| Crystal | System | Functional | Remark | C_Q(¹⁷O) [MHz] | Quadrupolar asymmetry |
|---|---|---|---|---|---|
| low-density non-crystalline InGaZnO₄ (mass density 4.75 g/cm³) | O atom (bonded to 4 In; 3.47 Å from the defect) at interstitial H (charge -1; as a hydroxyl; nearest metals Ga at 2.5 Å, Zn at 2.7 Å, In at 2.8 Å, In at 3.1 Å and In at 3.1 Å) | DFT-r2SCAN | such values missed their lab check; a learned potential made the glass; metals trap two of the electrons, and in HSE06 such forms are almost never as stable as charge +1; includes a lasting rearrangement of the glass; the sign means little, as η is near 1 | 2.06 | 0.95 |